MACE-MPA-0+D3(BJ) (machine-learned potential) predicts that an atomically thin sheet of ordered HfSe1.5S0.5 (remark: doubtful: the cell and its end members may not have kept one structure) has an enthalpy of mixing from the two-dimensional end members HfS2 and HfSe2 of the same structure type of 4.761 meV per atom.

r2SCAN meta-GGA predicts that a sheet of Hf3Se5S (remark: doubtful: it includes the strain energy of another functional's geometry) has an enthalpy of mixing from the two-dimensional end members HfS2 and HfSe2 of the same structure type of -0.363 meV per atom.

HSE03 gives an atomically thin sheet of HfSeS (remark: doubtful: it includes the strain energy of another functional's geometry) an enthalpy of mixing from the two-dimensional end members HfS2 and HfSe2 of the same structure type of 2.721 meV per atom.

MACE-MPA-0+D3(BJ) (machine-learned potential) gives an atomically thin sheet of ordered HfSe0.25S1.75 (remark: doubtful: the cell and its end members may not have kept one structure) an enthalpy of mixing from the two-dimensional end members HfS2 and HfSe2 of the same structure type of 0.792 meV per atom.

DFT (PBE) predicts that an atomically thin sheet of ordered HfSe1.25S0.75 (remark: doubtful: the cell and its end members may not have kept one structure) has an enthalpy of mixing from the two-dimensional end members HfS2 and HfSe2 of the same structure type of 1.029 meV per atom.